tetragonal Sc2GaN3(110) surface in #139, thickness t = 8.8 Å; DFT-PBE; theoretical minimum direct band gap: 1.129 eV
zinc-blende InSb(110) surface in #216, thickness t = 14.1 Å; DFT-PBE; ionization potential: 4.52 eV; vs experimental value: ionisation energy 4.84 eV (single crystal, (110) face, 1x1 surface)
monoclinic TaSnSe4 in #10, 2D sheet, 2-layer slab; PBE+D3(BJ); D(E) averaged from about 0.2 eV below to about 0.2 eV above EF: 0.399 states/eV per atom
rhombohedral ordered In0.2Ga0.4Al0.4As(11-20) surface in #160, thickness t = 4.1 Å; DFT-PBEsol; theoretical band gap: 1.65 eV